With PBE+U, we obtain for the (110) surface of rutile TiO2 (space group P42/mnm) (9.7 Å film) an electron affinity χ of 5.45 eV. In experiments on TiO2 (rutile, P42/mnm), the electron affinity is 4 eV (single crystal, derived from Au barrier height, assuming effective mass 9 m0, Au Schottky barrier).
Calculations on 2H-LiNbS₂(112̄0) (slab thickness = 8.4 Å) with GGA-PBE yield a mean nearest-neighbor separation of 2.449 Å, a film thickness t from the outermost nuclear positions of 6.996 Å and a min. internuclear distance of 2.379 Å.
Calculations on In4Ga4P2SbAs5 (space group Fmm2) with GGA-PBE yield a volume of 26.6 Å³ per atom.
Calculations on tetragonal GeS₂(110) (space group I4̄2d) (slab thickness = 9.8 Å) with GGA-PBEsol yield a mean nearest-neighbor separation of 2.179 Å, a film thickness t from the outermost nuclear positions of 9.710 Å and a min. internuclear distance of 2.036 Å.
With WC, we obtain for hexagonal CHf(0001) (space group P6₃/mmc) (slab thickness = 7.0 Å) (remark: doubtful: it includes the strain energy of another functional's geometry) a surface energy γ of 1.82 J/m2. In experiments on CHf (phase not stated), the mean surface energy is 2.13 J/m² (1723 K, multiphase equilibrium).
With GGA-PBE, we obtain for substitutional germanium on the aluminum site (next to 8 Al, 2 Nb and 2 Ta) in monoclinic ordered Ta₀.₅Nb₀.₅Al₃ (space group C2/m) (8.33% Ge doping) a cell parameter a of 9.454 Å, a b lattice parameter of 3.853 Å, a lattice parameter c of 7.697 Å, a mean distance between the dopant and its 12 nearest neighbours of 2.834 Å and a relative variation of the volume per atom of 0.202 %.
Calculations on trigonal C₄Si₃W (space group P3m1) with GFN1-xTB (tight binding) yield an electronic density of states near the Fermi level (within about 0.4 eV) of 0.216 states/eV per atom.
Calculations on monoclinic AlAs₃GaIn₄P₃ (space group Cm) with r2SCAN meta-GGA yield a ΔE_f of -0.42 eV per atom.